| Crystal | Space group | System | Functional | Remark | Result | measured |
|---|---|---|---|---|---|---|
| monoclinic Cu2Tl2SiGeSe8 | C2, No. 5 | - | r²SCAN | - | calculated density 5.742 g/cm3; average nearest-neighbour interatomic distance 2.396 Å; lattice parameter a 8.353 Å; lattice parameter b 10.52 Å; unit cell dimension c 8.353 Å; conventional unit cell angle β 90.00 deg | - |
| tetragonal Ba2CoOsO6 | I4/mmm, No. 139 | using the Sr2CoOsO6 cell parameters | HSE06 | - | maximum spin magnetic moment on a single atom 2.717 μB | - |
| orthorhombic TiVNi8 | Pmmm, No. 47 | - | SevenNet-l3i5 (machine-learned potential) | - | frequency of the lowest Γ-point optical mode (negative values denote imaginary frequencies) 46.98 cm^-1 | - |
| monoclinic Cs2PbZn2S4 | C2/m, No. 12 | (001) biaxial strain, ε = -0.8% | LDA | - | computed Eg^dir 1.744 eV | - |
| Pu2O3 | P-3m1 | +3.6% uniaxial strain along [11-20], other dimensions held | HSE06 | - | maximum spin magnetic moment on a single atom 4.313 μB | unstrained Pu2O3 (β, hexagonal La2O3 type, P-3m1): ordered moment = 0.85 μB (for Pu) |
| TiTaO4 | P2/c | - | N12 | doubtful: it includes the strain energy of another functional's geometry | energy relative to the ordered P21/c structure -12.56 meV per atom | - |
| tetragonal TaRuW2Mo2 | I4/mmm, No. 139 | - | PET-OMat-S (machine-learned potential) | - | bulk modulus B 251 GPa | - |
| NbSnS2Se2 | C2/m | +3% shear strain between [010] and [001] | r2SCAN+rVV10 | - | density of electronic states g(E) within roughly 0.2 eV on either side of the Fermi level 0.417 states/eV per atom | - |
| orthorhombic TaIrSi | Pnma, No. 62 | - | HSE12s | - | computed band gap 0.00 eV | - |
| monoclinic W2ReS3Se3 | Cm, No. 8 | - | r2SCAN+D3(BJ) | - | average W-site bond length (6 nearest neighbors) 2.458 Å | - |
| orthorhombic CdB2O4 | Cccm, No. 66 | - | r²SCAN | - | ΔEf -2.15 eV/atom | - |
| Pt2CoAl4 | P4/mmm | - | r2SCAN+rVV10 | - | magnetization M 0.21 μB/atom | - |
| cubic Sr6Ga2O | Fm-3m, No. 225 | - | TM | - | density of electronic states g(E) within roughly 0.2 eV on either side of the Fermi level 1.261 states/eV per atom | - |
| rhombohedral Mg2Sc2Pt3 | R-3m, No. 166 | - | PBEsol | - | ΔEf -0.97 eV/atom | - |
| monoclinic Ag4SnGeS6 | Cm, No. 8 | under 8 GPa | optB86b-vdW | - | computed band gap 0.00 eV | - |
| Ge3Cl2Br4 | P-3m1 | +3.6% biaxial strain in the (0001) plane, other dimensions held | rev-vdW-DF2 | - | average electron effective mass 0.48 mₑ | - |